Sb substituting for Bi in free-standing monolayer BiOCl | rev-vdW-DF2 | q at E_F = E_VBM + E_g/2 0.00 e
β-Si3N4(0001) with 6.0 NH2 and 6.0 NH per nm², reaction N-H* + ZnMe2 → N-ZnMe* + CH4 (first ligand exchange), 1.50 nm² cell | r2SCAN+rVV10 (remark: this method missed its lab check on barriers) | ΔE‡ relative to the adsorbed reactants 1.27 eV | TS energy relative to isolated reactants 0.67 eV | transition-state energy relative to the adsorbed products 1.67 eV | effective activation barrier E_eff (maximum height of any state above any preceding state, desorption included) 1.27 eV
4H-SiC (space group P63mc, no. 186), complex formed by a native carbon interstitial and a substitutional phosphorus impurity at the carbon site, h configuration on the C sublattice, M(q = +3) = 0 μ_B, M(q = +2) = 1 μ_B, with the q = +2 state metastable | DFT-r2SCAN (remark: it has rearranged away from the named sites; the pair isn't bound at some charges; such energies were too low in their lab check) | vertical emission energy for recombination of a conduction band electron with the defect in charge state +3 0.80 eV | vertical optical transition energy for electron ionization at q = +2 2.18 eV | vertical emission energy for radiative capture of a hole by the defect in charge state +2 0.43 eV | optical ionization energy (vertical) for hole detrapping from charge +3 1.80 eV
Cu diffusion along the Σ5 (310)[001] symmetric tilt grain boundary in fcc Ir | RPBE (remark: the same calculation in r2SCAN missed its lab check) | sum of migration energy along [001] and any defect formation energy 2.15 eV | sum of migration energy along [1-30] and any defect formation energy 2.04 eV | minimum activation energy over directions, referenced to bulk diffusion -1.77 eV | activation energy in the easiest direction minus the bulk value, plus the segregation energy -2.04 eV
Ni3Si (space group Pm-3m, no. 221), solute Pt atoms, rich limits from the elemental reference phases or the onset of spontaneous vacancy formation, neglecting secondary compound phases | PBEsol on r2SCAN geometries (remark: the same calculation in r2SCAN missed its lab check; this route is in doubt) | Ni-rich equilibrium activation enthalpy of diffusion via V_Ni, with its most stable site as the zero of energy 2.76 eV | equilibrium activation energy Q for diffusion via Ni vacancies in the Si-rich limit, measured from its lowest-energy site 2.05 eV
interstitial H near the interface of SiO2 on relaxed Si0.25Ge0.75(001), host a-SiO2, depth from interface 2: 5.7 Å, bonded neighbors: 1 O at q = +1, 1 Si at q = -1 | DFT-HSE06 (remark: one site in one model; one charge is only metastable; this method missed its lab check; includes rebonding) | configuration-coordinate difference ΔQ between the +1 and 0 charge states 4.6 amu^½ Å
AlN(10-10) with 1 ML NH2 atop surface Al and 1 ML H atop surface N (one per site), band of the N-H stretch of weakly hydrogen-bonded NH bonded to Al and Hf (one mode per cell) at the reacting site after the step N-H* + Hf(NMe2)4 → N-Hf(NMe2)3* + HNMe2, in-plane cell area of 0.9 nm² | DFT-PBEsol (remark: the product may have lower forms) | harm. freq. 3305 1/cm
Si-site B complexed with H in the vicinity of the Si(001)–HfO2 interface, 3.1 Å deep in Si, interface 1, top HfO2/Si(001) interface | DFT-r2SCAN (remark: one site in one model; the passivant doesn't stay bonded at the defect; its depth differs with its charge; not checked against measurements) | binding energy E_b (> 0 if bound) with respect to the H interstitial 7.9 Å deep in Si, for E_F at the Si VBM 1.20 eV | binding energy E_b vs. H_i located 7.9 Å into the Si (E_F at mid-gap of Si, positive = bound) 1.20 eV | E_b (relative to H_i at 7.9 Å depth in Si, E_F = E_C of Si, positive if bound) 0.82 eV
cubic In2O3, substitutional manganese impurity at the indium site, indium site having 6 oxygen neighbours, mean distance 2.19 Å, excess of spin-up over spin-down worth 3 μB at charge +1 and 4 μB at charge 0, charge +1 relaxed to a metastable form | DFT-HSE06 | configuration-coordinate difference ΔQ between the q = +1 and q = 0 equilibrium geometries 2.50 amu^½ Å | largest atomic displacement between the +1 and 0 charge states 0.30 Å
a-In–Ga–Zn–O with cation ratio In:Ga:Zn = 10:1:1, O atom (neighbours In at 2.04 Å (which has 6 O), In at 2.12 Å (6 O), In at 2.13 Å (6 O); 3.47 Å from the defect) at an O vacancy holding one H (charge +1; as H on metal; the missing O was bonded to 4 In; nearest metals In at 2.0 Å, In at 2.5 Å, In at 2.6 Å, In at 3.4 Å and In at 4.2 Å) | HSE06 ΔSCF on r2SCAN geometries (remark: not checked against measurements; a learned potential made the glass; without the cell's charged background, about 0.2 eV higher per unit of positive charge) | ΔBE(O 1s) relative to the O mean in the defect-free film -0.49 eV
W vacancy near the amorphous HfO2/monolayer WS2 interface, 3.1 Å into the monolayer WS2 from interface 2, at a site bonded to 6 S, Fermi level at the VBM of monolayer WS2, against bcc W | HISS (remark: one site in one model; the carrier is trapped on other atoms nearby; not converged with the cell's size; a hybrid's energy for a metal is a doubtful reference; not checked against measurements) | E_form(q = +1) 6.93 eV
Pca2₁ ZrO2 with Si on 3.12% and Ce on 3.12% of the cation sites, at zero stress, single quasirandom Zr30SiCeO64 supercell without domain walls, tensor axes: 1 long axis, 3 along P (P = 0 in fluorite) | r2SCAN+rVV10 (remark: not checked against measurements) | stiffness matrix element C44 61 GPa | stiffness matrix element C55 72 GPa | stiffness matrix element C66 92 GPa
Mg_1 on Mo(100) | r2SCAN+rVV10 (remark: this method missed its lab check on metal adatoms; the slab's magnetism may be an artefact) | E_b of the adatom relative to the free atom (negative = bound) -2.449 eV
bare Rh(111), band of the wag of CH2 bonded to C and Rh (mixed with the rock of CH3 bonded to C; one mode per cell) at the reacting site after the step ZnEt2 → ZnEt* + Et*, 1.0 nm² cell | rev-vdW-DF2 (remark: such values missed their lab check in r2SCAN+rVV10; the product may have lower forms) | harm. freq. 1084 1/cm
TiSi2 (space group Fddd, no. 70), Ar bound to the Si vacancy, Ar with 5 Ti and 9 Si neighbors | PBEsol on rescaled r2SCAN geometries (remark: not checked against measurements; the small cell strains the interstitial, raising its energy) | ZPE-uncorrected E_bind(Ar_i–vacancy) with attraction taken as positive 5.15 eV | energy released when the vacancy captures an interstitial Ar atom (positive if exothermic, with r²SCAN zero-point correction) 5.15 eV
TS2 for cleavage of the Si–O bond of the SiO2 model cluster Si(OH)F2-OSiH3 by H3PO4 in water, 1 further explicit water, etchant at 1 mol/L, associative path; at this point: H transfer | B3LYP-D4/C-PCM | Si–O distance to the leaving group 1.816 Å | imaginary frequency magnitude 532 1/cm
TiN(111) with NH adsorbed at 100% of the lattice positions that the next N atoms would occupy, F atom (bonded to Ti of the surface) of reacted NF3 (split into F2HN (with H from the slab, with no bond to the surface) and F (on Ti)), adsorbed at a surface density of 1.08 × 10¹⁴ per cm² | RPBE ΔSCF on r2SCAN+rVV10 geometries (remark: not checked against measurements; an idealized termination; other products may be lower) | F 1s binding energy shift relative to F bonded to N in gas-phase NF3 (work function of the adsorbate-free surface added) -7.29 eV
2H-WSe2 (P63/mmc) with Cl on 6.25% of the Se sites (2.0×10²¹ cm⁻³), bulk layered crystal, periodic array of neutral dopants, at the undoped r2SCAN+rVV10 lattice, no spin-orbit coupling | TASK on r2SCAN+rVV10 geometries (remark: the same calculation in HSE06 missed its lab check) | calculated electron-induced band gap change in the pristine host (jellium model, equal carrier density) -0.019 eV
Al0.25Ga0.75As grown pseudomorphically on GaAs(001), Ga atom (bonded to 1 Ga at 2.37 Å and 3 As at 2.48 to 2.50 Å; bonded to the added Ga; 6.3 Å into the Al0.25Ga0.75As from the interface) at Ga on As's site (charge -2; 5.0 Å into the Al0.25Ga0.75As from the interface) in a stack | DFT-HSE06 (remark: one small model of the interface; the alloy is an ordered stand-in) | Ga IAO charge (ground state) 0.02 e
α-Al2O3 (space group R-3c), Cl on O's site next to F on O's site, charge -1, spin 1/2, about C1 symmetry, nucleus: O with 4 Al at 1.83 to 2.14 Å, 3.34 Å from the atom with the most spin | DFT-HSE06 (remark: this charge is never the stable one) | ¹⁷O A-tensor eigenvalue of smallest magnitude -34.7 MHz | ¹⁷O HFC principal value A_ii (second largest in magnitude) -34.9 MHz | principal component of A(¹⁷O) with the largest absolute value -46.6 MHz | A_iso^core(¹⁷O) 2.45 MHz
Be/Hf co-substituted GaN in the layered hexagonal phase, kept flat, with cation-site fractions of 4.17% and 4.17%, respectively, no applied stress, one SQS realization with cell contents Ga44Be2Hf2N48 | DFT-PBEsol (remark: not checked against measurements) | relative energy (wurtzite phase = 0) 410.3 meV per formula unit
the reaction cyclo[CH(Si)CHCHCHCH]* → (Cp)* + Si* on Si-terminated Mo5Si3(110) | harmonic transition-state theory on r2SCAN+rVV10//rev-vdW-DF2 (remark: the same calculation in rev-vdW-DF2 missed its lab check on barriers) | 200 °C forward rate constant, log10(k/s⁻¹) 3.7 | 300 °C forward rate constant, log10(k/s⁻¹) 5.4 | 400 °C forward rate constant, log10(k/s⁻¹) 6.6 | 300 °C reverse rate constant per site at unit coverages, log10(k/s⁻¹) 9.3
uncovered (111) face of platinum, Zn atom (bonded to 3 Pt of the surface) of the adsorbed product of the step ZnEt* → Zn* + Et* (earlier: ZnEt2 dissociates at its bond to Et), adsorbed at a surface density of 0.94 × 10¹⁴ per cm² | r2SCAN on r2SCAN+rVV10 geometries (remark: the program warned about the relaxation's electronic state; the product may have lower forms) | ground-state partial charge on Zn from Bader analysis 0.52 e | atoms-in-molecules (AIM) charge on Zn with the core vacancy present and its charge counted 0.69 e | ΔN_Bader of the adsorbate (core-hole state minus ground state, overestimates charge transfer) 0.82
perovskite SrZrO3 with 1 Zn for Zr and 1 O vacancy in 8 formula units, lowest arrangement found, stress-free, space group P1, pseudocubic axes a ≤ b ≤ c | DFT (LDA) (remark: the same calculation in r2SCAN+rVV10 missed its lab check) | polar soft-mode frequency ω_SM along a 215 1/cm | soft-mode frequency along the b axis 219 1/cm | ω_soft (E ∥ c) 215 1/cm | fraction of the a-axis ionic permittivity due to the soft mode 0.05 | b-axis soft-mode contribution normalized to the b-axis ionic dielectric constant 0.21 | soft-mode fraction of the ionic dielectric constant along c 0.10